DFT results

[HSE06 hybrid DFT] Al2IrO6 (P42/mnm, No. 136): computed band gap = 0.99 eV
[HSE06 hybrid DFT] Tl2Ti2O7 (Fd-3m, No. 227): computed band gap = 0.68 eV
[DFT (PBEsol)] Ni2AlSi (Fm-3m): computed band gap = 0.00 eV
[HSE06 hybrid DFT] Ag2MgGeS4 (Pc): computed band gap = 2.57 eV
[r2SCANh] KGaTe2 (Fdd2): computed band gap = 2.45 eV
[SCAN] perovskite CaTcO3: computed band gap = 1.48 eV
[HSE06 hybrid DFT] LiCa2Mn2P3 (Cmcm, No. 63): computed band gap = 1.53 eV
[DD-RSH-CAM with spin-orbit coupling] ZB GaAs: computed band gap = 1.42 eV [lab value: band gap = 1.43 eV (sphalerite, at Γ)]
[r2SCAN+rVV10] orpiment (As2S3), no spin: computed band gap = 2.08 eV [lab value: As2S3 (monoclinic, P21/c): band gap = 2.5 eV]
[r2SCAN meta-GGA] LiGaAl2As2Se2 (Pmc21, No. 26): computed band gap = 1.74 eV
[HSE06 hybrid DFT] LuMg(NO3)5 (P1): computed band gap = 5.71 eV
[r2SCAN meta-GGA] Ca2RuO5 (I4/mmm, No. 139): computed band gap = 0.33 eV
[r2SCAN meta-GGA] Ag5Au3Si2 (Pmma, No. 51): computed band gap = 0.00 eV
[r2SCAN meta-GGA] calcium ferrite-type CaAl2O4 (Pnma, No. 62): computed band gap = 5.47 eV
[r2SCAN meta-GGA] BaSiBi (P1): computed band gap = 0.00 eV
[r2SCAN meta-GGA] TiCrB4 (Pbam): computed band gap = 0.00 eV
[r2SCAN meta-GGA] RaSnWO6 (Pc, No. 7), no spin: computed band gap = 2.77 eV
[r2SCAN+U+rVV10] FeScSb2O6 (P21/c, No. 14): computed band gap = 2.04 eV
[HSE06 hybrid DFT] IrP2 (P21/c, No. 14): computed band gap = 1.20 eV [lab value: optical gap = 1.1 eV (298 K)]
[r2SCANh] Nb3N5 (Cmcm, No. 63): computed band gap = 1.72 eV
[r2SCAN+rVV10] AsF (P-1, No. 2): computed band gap = 0.64 eV
[HSE06 hybrid DFT] Be4AlO4N (P1, No. 1): computed band gap = 6.86 eV
[HSE06 hybrid DFT] CaB2H8 (Fddd): computed band gap = 4.38 eV
[r2SCAN+U] Ti2GeO5 (P21/c, No. 14): computed band gap = 1.45 eV
[r2SCAN meta-GGA] Al3BN4 (Pmn21, No. 31): computed band gap = 5.08 eV
[HSE06 hybrid DFT] BaMg2P2 (P-3m1, No. 164): computed band gap = 1.79 eV
[r2SCAN+U] La3Cu3MnO7 (R3m, No. 160): computed band gap = 2.35 eV
[r2SCAN meta-GGA] CaAl2TaS6 (P-1, No. 2): computed band gap = 0.39 eV
[r2SCAN+rVV10] MgZr2SnO6 (Pc, No. 7): computed band gap = 0.99 eV
[r2SCAN+rVV10] ZnSnSiO5 (P-1, No. 2): computed band gap = 3.45 eV
[HSE06 hybrid DFT] ScRhIr5SnB (Imm2, No. 44): computed band gap = 0.00 eV
[r2SCAN+U] Al2WO6 (P42/mnm, No. 136): computed band gap = 2.35 eV